Simulation summary

Calculations on the (110) surface of MgGa2SiN4 in Pmn21 with G₀W₀@r²SCAN, with the vacuum from r²SCAN (remark: about 0.7 eV more on a face of like energy) yield an ionisation energy by G0W0 at the most stable face of 6.67 eV and an electron affinity by G0W0 at the most stable face of 1.75 eV.

Calculations on monoclinic Li2CO3 with DD-RSH-CAM yield a theoretical excess of the least direct gap over the band gap by DD-RSH-CAM of 0.12 eV.